Simulation summary

MgO2Sn (space group No. 6) / r2SCAN+D3(BJ) (remark: doubtful: it includes the strain energy of another functional's geometry) / enthalpy of formation: -2.0 eV atom⁻¹
Bi2O13Pb4Sn2 (space group No. 44) / optB88-vdW / enthalpy of formation: -1.3 eV atom⁻¹
Ni3Cu3Al2 (space group R-3m) / DFT-PBE / enthalpy of formation: -0.3 eV atom⁻¹
GeSb2Se2Te2 (space group No. 44) / rev-vdW-DF2 / enthalpy of formation: -0.1 eV atom⁻¹
Hf3Si3W2 (space group No. 193) / MACE-MPA-0 (machine-learned potential) / enthalpy of formation: -0.6 eV atom⁻¹
ordered SnGe0.5Si1.5N4 (space group No. 6) / SevenNet-0 (machine-learned potential) / enthalpy of formation: -0.4 eV atom⁻¹
Pb4Se5Sn (space group No. 139) / LAK (remark: doubtful: it includes the strain energy of another functional's geometry) / enthalpy of formation: -0.6 eV atom⁻¹
C2TaZr (space group No. 156) / PET-OMat-S (machine-learned potential) / enthalpy of formation: -0.8 eV atom⁻¹
N3O4Sc3Ta2 (space group No. 119) / PW91 (remark: doubtful: it includes the strain energy of another functional's geometry) / enthalpy of formation: -2.0 eV atom⁻¹
Ni4P10Pb (space group No. 160) / DFT-PBE / enthalpy of formation: -0.1 eV atom⁻¹
As5B2Ga3 (space group No. 160) / PET-OMat-S (machine-learned potential) / enthalpy of formation: 0.0 eV atom⁻¹
AlAs3In2 (space group No. 156) / DFT-PBE (remark: doubtful: it includes the strain energy of another functional's geometry) / enthalpy of formation: -0.3 eV atom⁻¹
Hf6C5 (space group C2/m) / DFT-PBEsol / enthalpy of formation: -1.0 eV atom⁻¹
ordered HgS0.75Se0.25 (space group No. 6) / DFT-r2SCAN (remark: doubtful) / enthalpy of formation: -0.2 eV atom⁻¹
AsIPb2 (space group No. 38) / DFT (LDA) / enthalpy of formation: -0.2 eV atom⁻¹
PtReS3Se (space group P3m1) / PBE+D3(BJ) / enthalpy of formation: -0.1 eV atom⁻¹
β′-AlNi2Ti / DFT-PBE / enthalpy of formation: -0.6 eV atom⁻¹
Fe3Ni6GeSi2 (space group P-3m1) / AM05 (remark: doubtful: it includes the strain energy of another functional's geometry) / enthalpy of formation: -0.3 eV atom⁻¹
HfO8SiZn4 (space group No. 82) / rev-vdW-DF2 (remark: doubtful: it includes the strain energy of another functional's geometry) / enthalpy of formation: -2.2 eV atom⁻¹
Hf3W3Al2C4 (space group P3m1) / DFT-PBE (remark: doubtful: it includes the strain energy of another functional's geometry) / enthalpy of formation: -0.4 eV atom⁻¹
GeNiTi (space group No. 129) / MACE-MPA-0 (machine-learned potential) / enthalpy of formation: -0.6 eV atom⁻¹
HfN2OTi (space group No. 8) / DFT-PBEsol / enthalpy of formation: -2.1 eV atom⁻¹
Se4Te2Ti3 (space group No. 164) / DFT (LDA) (remark: doubtful: it includes the strain energy of another functional's geometry) / enthalpy of formation: -1.0 eV atom⁻¹
Co3Fe3Ga2Ir2 (space group No. 99) / RPBE (remark: doubtful: it includes the strain energy of another functional's geometry) / enthalpy of formation: -0.2 eV atom⁻¹
NbCu (space group R-3m) / DFT-PBE / enthalpy of formation: 0.2 eV atom⁻¹
BeCdS8Zn6 (space group No. 111) / DFT-PBE / enthalpy of formation: -0.8 eV atom⁻¹
O5TaV (space group No. 31) / DFT-PBE (remark: doubtful: it includes the strain energy of another functional's geometry) / enthalpy of formation: -2.6 eV atom⁻¹
Cd6S5Se (space group P3m1) / PW91 / enthalpy of formation: -0.7 eV atom⁻¹
AlBa2O6Ta (space group No. 225) / DFT-PBEsol / enthalpy of formation: -3.1 eV atom⁻¹
WMo3N4 (space group P-6m2) / revPBE (remark: doubtful: it includes the strain energy of another functional's geometry) / enthalpy of formation: -0.4 eV atom⁻¹
Ba4AlGa3Si4H4 (space group P3m1) / DFT-PBE (remark: doubtful: it includes the strain energy of another functional's geometry) / enthalpy of formation: -0.4 eV atom⁻¹
HfO4Sn (space group No. 65) / DFT (LDA) / enthalpy of formation: -2.9 eV atom⁻¹